Mo$_{2}$N (No. 141), Sc at the Mo position by PBEsol on r2SCAN geometries (remark: not checked against measurements; the host's order may not be its lowest; the perfect host can distort, which makes this less sure; may not be converged with the cell's size) → solution energy (against bulk Sc and bulk Mo) -2.28 eV